- methylated amorphous SiO₂ with 2.8 Si-CH₃/nm² and 1.4 OH/nm² (model of SiOCH), reaction PH2(tBu) → C4H10P* + H* (by P-H scission, with the H going to the surface's O, opening one of the surface's Si-O bonds; PH2(tBu) = (tert-butyl)phosphine), supercell area of 1.45 nm²: r²SCAN+rVV10 (remark: one patch of a glass that a learned potential made; the slab may have a lower form) Bader charge of the reacting O atom at the transition state -1.54 e, Bader charge of the reacting Si atom at the transition state 3.05 e, Bader charge of the reacting P atom at the transition state 0.43 e, Bader charge of the reacting H atom at the transition state 0.52 e